alpha-aluminum(III) oxide (R-3c), gallium replacing aluminum (GaAl), q = -2, Ga relaxed off-site, no electron–phonon scattering, defect density 1e20 cm⁻³ by PBEsol (partly with r²SCAN force constants) + T-matrix and Boltzmann transport (remark: the same calculation in r2SCAN missed its lab check on dopants that give free carriers; the defect's scattering is probably a little low) => mean phonon scattering rate at 2 THz due solely to defect-induced IFC changes 1.4 ns⁻¹, mean phonon scattering rate at 3 THz due solely to defect-induced IFC changes 7.4 ns⁻¹, mean phonon scattering rate at 4 THz due solely to defect-induced IFC changes 37 ns⁻¹, mean phonon scattering rate at 6 THz due solely to defect-induced IFC changes 200 ns⁻¹, mean phonon scattering rate at 8 THz due solely to defect-induced IFC changes 190 ns⁻¹, mean phonon scattering rate at 12 THz due solely to defect-induced IFC changes 240 ns⁻¹
gaseous ZrCl3(OMe), name: trichloro(methoxo)zirconium by binary-encounter-Bethe (BEB) theory on Hartree-Fock orbitals with an ωB97M-V threshold (remark: not checked against measurements; Hartree-Fock's electronic state may differ from DFT's) => total electron-impact ionization cross section at 12 eV 0.0720 Å², total electron-impact ionization cross section at 15 eV 1.50 Å², total electron-impact ionization cross section at 20 eV 5.37 Å², total electron-impact ionization cross section at 30 eV 10.7 Å², total electron-impact ionization cross section at 50 eV 15.3 Å², total electron-impact ionization cross section at 70 eV 16.4 Å²
amorphous-phase InGaZnO$_4$, O atom (bonded to 2 In, 1 Ga and 1 Zn; 2.03 Å from the defect) at an O vacancy holding two H (charge +2; as one H on metal and a hydroxyl; the missing O was bonded to 2 Ga and 1 Zn; nearest metals Ga at 2.0 Å, Zn at 2.1 Å, Ga at 2.5 Å, Ga at 3.1 Å and In at 3.4 Å) by r2SCAN (remark: not checked against measurements; a learned potential made the glass; without the cell's charged background, about 0.2 eV higher per unit of positive charge; with the core hole its sign may differ) => initial-state O 1s binding energy relative to the average for oxygen in the defect-free film 0.32 eV, ΔE$_B$(O 1s, initial state) with respect to the same site in the defect-free cell 0.30 eV
Si0.5Ge0.5(100)-(2×1), with one F on each dimer atom, etch step (*Ge)2(*GeF)SiF + H(g) → (*Ge)(*GeF)SiHF + *Ge• (H• breaking the Si-Ge back bond, from the Si side), at a site with one Si that starts bonded to F at 1.59, Ge at 2.38, Ge at 2.38 and Ge at 2.46 Å, whose 2.38 Å bond breaks, 1.22 nm² cell by r²SCAN+rVV10 (remark: not checked against measurements; one random arrangement of the alloy) => energy of the product state with respect to the non-interacting reactants -1.34 eV, net energy change from non-interacting reactants to product at the preferred site among those tested -1.40 eV
α-quartz silicon(IV) oxide, nitrogen interstitial (N$_{i}$), charge -2, spin 1/2, about C1 symmetry, nucleus: O with 2 Si at 1.71 to 1.76 Å, part of the defect, 2.14 Å from the atom with the most spin by DD-PBE0 on HSE06 geometries (remark: this charge is never the stable one) => isotropic ¹⁷O hyperfine constant A$_{iso}$ -31.8 MHz, anisotropic ¹⁷O hyperfine coupling constant b (A∥ = a + 2b) -41.7 MHz, eQV_zz/h at the ¹⁷O nucleus 4.14 MHz, site spin magnetisation (Voronoi-cell integration) 0.229 electrons
beta-trisilicon tetranitride, phosphorus–carbon complex (PSi–CSi), charge +1, Cs symmetry, local vibrational mode: the highest of 5, mainly a stretch of N-C by PBEsol at r²SCAN's lattice => mode frequency (harmonic) 1279 1/cm
wurtzite-structure Al$_{0.83}$Sc$_{0.17}$N with 4.17% of its cation sites occupied by In, stress-free, single Al$_{38}$Sc$_8$In$_2$N$_{48}$ special quasirandom structure, lowest-barrier path found without constraints for polarization reversal in 48 formula units by r²SCAN+rVV10 (remark: not checked against measurements) => energy barrier to polarisation reversal, ΔE$_b$ 78.7 meV per formula unit
the reaction AlFI* → AlI* + F* on Al/Co-terminated CoAl(110) by rev-vdW-DF2 (remark: this method missed its lab check; a bond is so stretched that an adsorbate may be little more than its pieces) => activation energy from the adsorbed reactant 1.49 eV
dissociation of adsorbed H$_2$O into adsorbed OH and H on O-precovered Mo(110) (8.0 O atoms per nm²), in-plane cell area 1.12 nm² by optB88-vdW//rev-vdW-DF2 (remark: the same calculation in rev-vdW-DF2 missed its lab check on clean surfaces' barriers; the barrier may be too high, as the path starts above the reactants' lowest state) => activation energy from the adsorbed reactant 0.84 eV, E$_{TS}$ − E(separately adsorbed products) 1.66 eV, coverage-induced shift of the transition-state energy from its clean-surface value, both relative to the gas phase 0.31 eV
isolated neutral Si–P diatomic system, lowest-energy electronic solution found by scalar-relativistic r²SCAN => HOMO energy at 1.5 Å -6.40 eV, HOMO energy at 1.6 Å -6.70 eV, HOMO energy at 1.8 Å -6.63 eV
Si2N• center near the Si$_2$N$_2$O/Si(001) interface, 0.9 Å into the amorphous Si2N2O from interface 1, total charge +1, reaction: among the atoms of N-H + H on an anion, a step that breaks Si-H, Si-Si, Si-H and N-H and forms Si-Si, Si-N and H-H by HISS (remark: one path at one site in one model; a more direct path may be much lower; an end point may not be fully relaxed; more than one step, with one saddle converged; the path dips below its start; not checked against measurements) => barrier for the forward reaction 1.15 eV
clean Ru(0001) surface, C atom (bonded to 3 H and N; C-N 1.45 Å; one of 4 alike) of intact adsorbed Sn(NMe2)4, adsorbed at a surface density of 0.99 × 10¹⁴ per cm² by r²SCAN ΔSCF on r²SCAN+rVV10 geometries (remark: its lab check passed, but had no case like this; partly dissociated, with a bond stretched by over 18%; at best metastable, as a reacted form is lower) => C 1s BE (vs. E$_F$, one-point calibration to experiment) 284.82 eV
an isolated pair of neutral B and Xe atoms, lowest electronic state found by scalar-relativistic r²SCAN => HOMO energy at 0.45 Å -2.46 eV, HOMO energy at 0.5 Å -1.95 eV, HOMO energy at 0.6 Å -2.48 eV, HOMO energy at 0.7 Å -2.35 eV, HOMO energy at 0.8 Å -2.98 eV, HOMO energy at 0.9 Å -3.71 eV
a shorted capacitor of wurtzite Al0.86Sc0.14N (0001) between Pt(111) electrodes, 8 cation planes thick, ordered alloy with zigzag chains of the rarer cation, fcc Pt strained to fit the film, abrupt single-domain model by PBEsol on r²SCAN+rVV10 geometries (remark: not checked against measurements) => out-of-plane electric field in the film (negative when opposite to the polarization) 1.2 MV/cm
freestanding HfO$_2$ membrane with (001) faces and 6 cation layers, derived from the centrosymmetric Pbcn polymorph, Miller indices referred to a 4.9 × 5.7 × 5.2 Å cell, 2 H$_2$O adsorbed per 28 Å² surface cell on each side by r²SCAN+rVV10 (remark: not checked against measurements) => surface relaxation of the metal-layer spacing d_1,2 compared with the bulk crystal (first layer outermost, mean of both surfaces) 0.3 %, surface relaxation of the metal-layer spacing d_2,3 compared with the bulk crystal (first layer outermost, mean of both surfaces) -0.1 %, surface relaxation of the metal-layer spacing d_3,4 compared with the bulk crystal (first layer outermost, mean of both surfaces) 0.0 %
the gas-phase dissociative electron attachment e⁻ + TaHCl2 → TaCl2⁻ + H by B2GP-PLYP-D3(BJ)//ωB97X-D3(BJ) (remark: not checked against measurements; a ground state's spin is unsure) => thermodynamic threshold energy at 0 K 1.45 eV
Ti-site co-substituted BaTiO$_3$ perovskite (1 Mg + 2 Ta, 8-f.u. cell), zero-stress geometry with Cm symmetry, lowest-energy atomic arrangement found, axes chosen so that a$_{pc}$ ≤ b$_{pc}$ ≤ c$_{pc}$ by r²SCAN+rVV10 (remark: this method missed its lab check; the cell is polar, so this may be a frozen ferroelectric's response) => soft-mode wavenumber along a 114 1/cm, soft-mode frequency along the b axis 89 1/cm, wavenumber of the soft transverse optical phonon polarised along c 89 1/cm, relative contribution of the soft mode to the lattice dielectric constant along a 0.42, b-axis soft-mode contribution normalized to the b-axis ionic dielectric constant 0.16, c-axis soft-mode contribution normalized to the c-axis ionic dielectric constant 0.16
[WO$_2$(OH)$_2$(H$_2$O)$_2$](aq) + C$_2$H$_2$O$_4$ ⇌ [WO(C$_2$O$_4$)(OH)$_2$(H$_2$O)](aq) + 2 H$_2$O, ligand, in any protonation state: oxalate by ωB97M-V/SMD//B3LYP-D4 with 12 explicit outer waters plus a DLPNO-CCSD(T) correction found without them (remark: not checked against measurements, and ωB97M-V/SMD's mean absolute error on binding constants is 1.8 log units; a species often fell apart among outer waters) => decadic logarithm of K$_{eq}$ at 25 °C 2.2
vapor-phase conversion of RhCl₃ and N₂O to RhOCl₃ and N₂ via oxygen transfer by CCSD(T)//ωB97X-D3(BJ) (remark: the same calculation in ωB97M-V missed its lab check on transition metals' reaction enthalpies; a ground state's spin is unsure) => enthalpy change of the reaction at 298 K -155.5 kJ mol⁻¹
gas-phase oxygen transfer Ru(tmm)(CO)2 + N2O → RuO(tmm)(CO)2 + N2, tmm: trimethylenemethane by r²SCAN-D4//ωB97X-D3(BJ) (remark: the same calculation in ωB97M-V missed its lab check on activation energies) => activation enthalpy at 298 K relative to the separated reactants on the triplet surface 160.1 kJ mol⁻¹
cation-anion co-doped m-ZrO$_2$ (P21/c), Ga on 12.5% of cation sites, F on 6.25% of anion sites, zero stress, one Zr$_{28}$Ga$_4$O$_{60}$F$_4$ special quasirandom structure (SQS) by HSE06 on r²SCAN+rVV10 geometries (remark: not checked against measurements) => highest occupied state relative to that of the ferroelectric Pca2_1 phase (anion alignment) -0.03 eV, ΔE$_C$ relative to the polar Pca21 phase (aligned at the anions) -0.23 eV
wurtzite GaN (P63mc), Cr on Ga's site by r²SCAN with HSE06 band edges (remark: less sure for a partly filled d or f shell; the host's gap may be too narrow; this method missed its lab check) => (0/+) charge transition level above the VBM 2.37 eV, (0/+) charge transition level below the CBM 0.84 eV
Ni(NO) adsorbed on Ni/Si-terminated NiSi(111) by rev-vdW-DF2 (remark: some starts fell apart, so it may be short-lived) => shortest adsorbate-to-substrate Ni–Si bond distance 2.28 Å, d$_{min}$(Ni_ads-Ni_surf) 2.55 Å, d(Ni–N) in the adsorbate 1.68 Å, d(N–O) in the adsorbate 1.17 Å
the reaction RhHCl2* + H* → RhCl2* + H2* on Rh(111) by r²SCAN+rVV10//rev-vdW-DF2 (remark: the same calculation in rev-vdW-DF2 missed its lab check; only an estimate, as no saddle converged; the slab's lower magnetic state isn't used) => activation energy E$_a$ (reference: reactants adsorbed separately) 0.48 eV
missing O atom with H added, near the boundary of amorphous Al$_2$O$_3$ on amorphous InGaZnO$_4$, 1.5 Å deep in a-InGaZnO$_4$, measured from interface 1 by HISS (remark: one site in one model; the carrier is trapped on other atoms nearby; not checked against measurements) => binding energy E$_b$ referenced to an isolated H atom, positive for a bound state, with the defect charge unchanged at +1 3.39 eV, detachment energy of hydrogen as a free atom when the Fermi level lies at the conduction band edge of amorphous InGaZnO$_4$ 3.02 eV
Al on N's site in a stack of amorphous SiO2 between TiN(001) electrodes with 1.7 more O per nm², 2.0 Å from the electrode's outer plane at interface 1, at a site bonded to 5 Ti, 8.6×10¹³ per cm² by HSE06 (remark: one site in one model; the defect moves or rebonds away from this site; a hybrid's energy for a metal is a doubtful reference; not checked against measurements) => formation energy at the electrode's Fermi level (against fcc Al and N2 molecules) 2.46 eV
dissociation of adsorbed CH$_2$OH into HCHO* and H* on Al-terminated Al$_3$Ti(110) by rev-vdW-DF2 (remark: not checked against measurements) => ΔE$_r$ (each adsorbed species calculated separately) -0.39 eV
In-Ga-Zn oxide (amorphous, 4:2:3 metal atomic ratio), O atom (bonded to 3 In and 1 Zn; 2.63 Å from the defect) at interstitial H (charge -1; as H on metal; nearest metals In at 1.9 Å, In at 1.9 Å, Ga at 2.8 Å, Ga at 2.9 Å and In at 3.2 Å) by r2SCAN (remark: not checked against measurements; a learned potential made the glass; usually not the lowest form at this charge; without the cell's charged background, about 0.2 eV higher per unit of positive charge; with the core hole its sign may differ) => initial-state O 1s binding energy relative to the average for oxygen in the defect-free film -0.30 eV, ΔE$_B$(O 1s, initial state) with respect to the same site in the defect-free cell -0.10 eV
In-Ga-Zn oxide (amorphous, 1:1:4 metal atomic ratio), O atom (bonded to 1 In, 1 Ga and 2 Zn; 2.80 Å from the defect) at an O vacancy (charge +2; the missing O was bonded to 1 In, 1 Ga and 1 Zn; nearest metals In at 2.2 Å, Zn at 2.3 Å, Ga at 2.8 Å, Zn at 3.1 Å and Zn at 3.4 Å) by r2SCAN (remark: such values missed their lab check; a learned potential made the glass) => NQCC C_Q for ¹⁷O 2.51 MHz, EFG asymmetry parameter η 0.17
In-Ga-Zn oxide (amorphous, 2:2:1 metal atomic ratio), O atom (bonded to 1 In, 1 Ga and 1 Zn; 3.55 Å from the defect) at interstitial H (charge +1; as a hydroxyl; nearest metals Zn at 2.4 Å, Zn at 2.4 Å, In at 2.7 Å, In at 3.4 Å and Ga at 3.5 Å) by r2SCAN (remark: such values missed their lab check; a learned potential made the glass) => NQCC C_Q for ¹⁷O 3.61 MHz, EFG asymmetry parameter η 0.88
gas-phase reaction Al(N(CH3)2)2F → Al(N(CH3)2)(CH3N)F + CH3 by r²SCAN+rVV10//PBE0-D3(BJ) (remark: not checked against measurements) => reaction enthalpy Δ$_r$H at T = 298 K 330.7 kJ mol⁻¹
second intermediate in the aqueous cleavage of the Si-Ge bond of Si(OSiH3)2(GeH3)-GeH3 (a cluster model of SiGe under its native oxide) by F⁻, 3 further explicit waters, etchant at 1 mol/L, associative path; at this point: with the bond broken and a new group on the center by ωB97M-V/SMD//B3LYP-D4 => IAO charge on the central Si atom 1.59 e, IAO charge on the leaving Ge -0.39 e, Si–F Wiberg index for the newly created bond 0.61